## Ca4Ni4Ga (C2/m)
r2SCAN results
elastic constant (C11): 73.0 GPa
elastic constant (C12): 41.0 GPa
elastic constant (C13): 39.2 GPa
elastic constant (C22): 108 GPa
elastic constant (C23): 42.1 GPa
elastic constant (C33): 103 GPa

## Zr2PtCu (Amm2)
r2SCAN results
elastic constant (C11): 224 GPa
elastic constant (C12): 135 GPa
elastic constant (C13): 116 GPa
elastic constant (C22): 184 GPa
elastic constant (C23): 109 GPa
elastic constant (C33): 231 GPa

## Cr3CoB3 (Cmcm)
r2SCAN results
elastic constant (C11): 432 GPa
elastic constant (C12): 153 GPa
elastic constant (C13): 183 GPa
elastic constant (C22): 390 GPa
elastic constant (C23): 30.7 GPa
elastic constant (C33): 467 GPa

## PtSe (P42/m)
r2SCAN results
elastic constant (C11): 191 GPa
elastic constant (C12): 101 GPa
elastic constant (C13): 96.7 GPa
elastic constant (C33): 218 GPa
elastic constant (C44): 31.6 GPa
elastic constant (C66): 46.8 GPa

## C14H13N5OZn (P-1)
r2SCAN+rVV10 results
elastic constant (C11): 29.2 GPa
elastic constant (C12): 10.3 GPa
elastic constant (C13): 10.1 GPa
elastic constant (C22): 23.7 GPa
elastic constant (C23): 10.6 GPa
elastic constant (C33): 21.1 GPa

## MnFe6Co (R-3m)
r2SCAN results
elastic constant (C11): 319 GPa
elastic constant (C12): 116 GPa
elastic constant (C13): 73.2 GPa
elastic constant (C33): 337 GPa
elastic constant (C44): 81.7 GPa
elastic constant (C14): -38.9 GPa

## Sc4NiRh2Pt (R-3m)
r2SCAN results
elastic constant (C11): 212 GPa
elastic constant (C12): 109 GPa
elastic constant (C13): 100 GPa
elastic constant (C33): 214 GPa
elastic constant (C44): 41.6 GPa
elastic constant (C14): -11.3 GPa

## Mg2ZnIn3 (Cm)
r2SCAN results
elastic constant (C11): 56.6 GPa
elastic constant (C12): 30.8 GPa
elastic constant (C13): 40.4 GPa
elastic constant (C22): 86.9 GPa
elastic constant (C23): 31.5 GPa
elastic constant (C33): 60.3 GPa

## K2CdSn (Cmcm)
r2SCAN results
elastic constant (C44): 16.8 GPa
elastic constant (C55): 6.8 GPa
elastic constant (C66): 4.9 GPa

## HgCdS2 (Pmn21)
r2SCAN+rVV10 results
elastic constant (C44): 12.1 GPa
elastic constant (C55): 12.5 GPa
elastic constant (C66): 13.7 GPa

## CaNb2F12 (C2)
r2SCAN+rVV10 results
elastic constant (C11): 29.7 GPa
elastic constant (C12): 9.6 GPa
elastic constant (C13): 11.7 GPa
elastic constant (C22): 30.0 GPa
elastic constant (C23): 9.3 GPa
elastic constant (C33): 43.1 GPa

## Mo(SO4)2 (P-1)
r2SCAN+U+rVV10 results
elastic constant (C44): 5.3 GPa
elastic constant (C55): 18.5 GPa
elastic constant (C66): 24.8 GPa
elastic constant (C14): -1.1 GPa
elastic constant (C15): -2.4 GPa
elastic constant (C16): -4.6 GPa

## InTaO3 (C2/m)
r2SCAN results
elastic constant (C44): 5.0 GPa
elastic constant (C55): 28.7 GPa
elastic constant (C66): 26.1 GPa
elastic constant (C15): 20.5 GPa
elastic constant (C25): 9.6 GPa
elastic constant (C35): 12.9 GPa

## CsTlF3 (Fm-3m)
r2SCAN results
elastic constant (C11): 71.1 GPa
elastic constant (C12): 18.7 GPa
elastic constant (C44): 6.8 GPa

## Mg3In13 (P4/mmm)
r2SCAN results
elastic constant (C11): 57.5 GPa
elastic constant (C12): 35.8 GPa
elastic constant (C13): 40.4 GPa
elastic constant (C33): 50.2 GPa
elastic constant (C44): 7.5 GPa
elastic constant (C66): 10.7 GPa

## MnIn4SnS8 (R3m)
r2SCAN results
elastic constant (C11): 105 GPa
elastic constant (C12): 45.6 GPa
elastic constant (C13): 40.8 GPa
elastic constant (C33): 84.5 GPa
elastic constant (C44): 18.9 GPa
elastic constant (C14): 5.9 GPa

## PdSbTe4 (P2/m)
r2SCAN+rVV10 results
elastic constant (C44): 26.7 GPa
elastic constant (C55): 27.2 GPa
elastic constant (C66): 13.9 GPa
elastic constant (C15): 4.7 GPa
elastic constant (C25): -16.2 GPa
elastic constant (C35): 14.9 GPa

## La3Mg4Si4 (Immm)
r2SCAN results
elastic constant (C44): 46.6 GPa
elastic constant (C55): 46.7 GPa
elastic constant (C66): 50.8 GPa

## Ni2HfGe (Cmcm)
r2SCAN results
elastic constant (C11): 242 GPa
elastic constant (C12): 167 GPa
elastic constant (C13): 163 GPa
elastic constant (C22): 281 GPa
elastic constant (C23): 78.5 GPa
elastic constant (C33): 289 GPa

## CaCuP2O7 (P-1)
r2SCAN results
elastic constant (C45): -6.0 GPa
elastic constant (C46): -7.3 GPa
elastic constant (C56): 6.4 GPa

## Sb8Se3S9 (P-1)
r2SCAN+rVV10 results
elastic constant (C11): 92.3 GPa
elastic constant (C12): 26.7 GPa
elastic constant (C13): 17.3 GPa
elastic constant (C22): 46.4 GPa
elastic constant (C23): 14.2 GPa
elastic constant (C33): 34.1 GPa

## La5Pb3P (P63/mcm)
r2SCAN results
elastic constant (C11): 112 GPa
elastic constant (C12): 33.0 GPa
elastic constant (C13): 31.6 GPa
elastic constant (C33): 69.6 GPa
elastic constant (C44): 24.7 GPa

## Ag2CdSnTe2Se2 (Fmm2)
r2SCAN+rVV10 results
elastic constant (C44): 13.5 GPa
elastic constant (C55): 17.3 GPa
elastic constant (C66): 6.5 GPa

## HfNbMn2 (I4/mmm)
r2SCAN results
elastic constant (C11): 187 GPa
elastic constant (C12): 100 GPa
elastic constant (C13): 82.4 GPa
elastic constant (C33): 157 GPa
elastic constant (C44): 95.0 GPa
elastic constant (C66): 96.8 GPa